We ran WC on tetragonal Al3AuRu2 (P4/mmm, no. 123) and found that its volume is 14.1 Å³ per atom.